Task: estimate the PBEsol result for diffusion of the interstitial O along the Σ9 (221)[1-10] symmetric tilt grain boundary in CsCl-type RuAl (remark: not checked against measurements).
Answer: migration barrier Em, [1-10] direction 1.78 eV, migration barrier Em, [11-4] direction 2.15 eV, lowest activation energy for migration along the boundary minus that in the bulk 0.40 eV and migration barrier in the easiest direction minus the bulk's, plus the segregation energy -0.91 eV

Q: What does PBEsol on r²SCAN geometries give for vacancy-assisted cadmium migration in Ti in P6_3/mmc, #194 (on the Ti sublattice, in a pair with one Ti vacancy) (remark: not checked against measurements; a structure wasn't relaxed in its final electronic state)?
A: The migration energy in the (001) plane is 0.60 eV, the Em (3D), upper bound is 0.75 eV, the E_saddle,max (solute hops) − E_min (solute–vacancy pair) is 0.58 eV and the Eb(solute–vacancy), with Eb > 0 for attraction is 0.16 eV.

Task: estimate the PBEsol on r²SCAN geometries result for Na_i migration in Nb4N3 in I4/mmm, #139 (remark: not checked against measurements).
Answer: migration energy in the (001) plane 2.77 eV, Em (3D), upper bound 3.66 eV and solution energy at the highest saddle point, relative to bulk Na 10.27 eV

Task: estimate the r²SCAN result for vacancy-assisted indium migration in NbSi2 in P6_222, #180 (on the Si sublattice, in a pair with one Si vacancy) (remark: not checked against measurements; activation energies built on it missed their lab check).
Answer: activation energy for migration in the [001] direction 0.95 eV, Em (3D), upper bound 1.00 eV and E_saddle,max (solute hops) − E_min (solute–vacancy pair) 0.57 eV